Calculated properties

Compound, Space group, Case, Theory, Remark, Result
monoclinic gallium aluminum oxide (GaAlO3), "Cm, no. 8", "lead substitutional on gallium (PbGa) (site 2 of 3), 1 of 9 replaced", HSE06 hybrid DFT, -, lattice constant a 16.11 Å; lattice parameter b 3.100 Å; c 6.151 Å; average distance from the dopant site to its 6 nearest neighbors 2.290 Å; ΔV/V (per-atom volumes) 2.551 %
tetragonal intermetallic TiAu4, "I4/m, no. 87", "(101) face, 13.5 Å slab", HSE06 hybrid DFT, -, electronic density of states near the Fermi level (within about 0.2 eV) 0.356 states/eV per atom
orthorhombic intermetallic Y2Pt5Cu5, "Pmmm, no. 47", "neutral vacant platinum site (VPt) (next to 4 Cu, 5 Pt and 3 Y), 24-site supercell", r2SCAN+SOC, -, electronic density of states near the Fermi level (within about 0.4 eV) 0.383 states/eV per atom
orthorhombic yttrium nickel silicide (Y3Ni2Si2), "Immm, no. 71", "(010) face, 10.1 Å slab", optPBE-vdW, -, electronic density of states near the Fermi level (within about 0.2 eV) 1.023 states/eV per atom
hexagonal hafnium nitride (Hf3N), "P6322, no. 182", -, PET-MAD-S 1.6 (machine-learned potential), -, heat of formation -1.06 eV/atom
trigonal intermetallic Mg6Pd2Cu, "P-3m1, no. 164", -, DFT (PBEsol), -, calculated energy band gap 0.00 eV
Y8GeAs4S3, R-3m, "Sb substituting for As (site 2 of 2), 1 in 8", r2SCAN meta-GGA, -, lattice constant a 8.147 Å; c 19.91 Å; average distance from the dopant site to its 6 nearest neighbors 2.965 Å; ΔV/V (per-atom volumes) 1.309 %
monoclinic B6As5Sb, "Pm, no. 6", "neutral vacant arsenic site (VAs) (site 4 of 5), 48-site supercell", r2SCAN meta-GGA, -, mean outward displacement of first-shell atoms from the defect site 0.169 Å; largest displacement magnitude among host-lattice atoms 0.215 Å
tetragonal intermetallic Ni4Cu3Al, "I4/mmm, no. 139", "(100) face, 9.0 Å slab", HSE06 hybrid DFT, doubtful: it includes the strain energy of another functional's geometry, surface energy per unit area 1.89 J m⁻²
cubic palladium selenide (PdSe2), "Pa-3, no. 205", "tantalum substitutional on palladium (TaPd), 1 of 8 replaced", SG4, doubtful, energy of substitution -0.33 eV
triclinic barium silver zinc fluoride (BaAg2ZnF8), "P-1, no. 2", "neutral fluorine interstitial (F_i), 36 atoms per supercell, pure elements as reference", HSE06 hybrid DFT, doubtful: it includes the strain energy of another functional's geometry, energy of formation -0.91 eV
rhombohedral intermetallic VMo4, "R-3m, no. 166", "(0001) face, 8.9 Å slab", HSE06 hybrid DFT, -, vacuum work function 4.01 eV
ScIrGa, Pnma, "(100) surface, 6.3 Å film", HSE06 hybrid DFT, -, electronic density of states near the Fermi level (within about 0.2 eV) 0.492 states/eV per atom
monoclinic BaPt2GeBi, "P21/m, no. 11", "(010) face, 9.3 Å slab", HSE06 hybrid DFT, -, vacuum work function 3.47 eV
monoclinic copper silver cadmium iodide (CuAg3Cd2I8), "C2, no. 5", -, PET-OMat-S (machine-learned potential), -, mean atomic volume 38.8 Å³ per atom
monoclinic intermetallic Ti2Mo6Al, "C2/m, no. 12", "(001) face, 9.6 Å slab", r2SCAN meta-GGA, -, mean nearest-neighbor separation 2.593 Å; slab thickness between the outermost nuclei 8.747 Å; separation of the closest pair of atoms 2.490 Å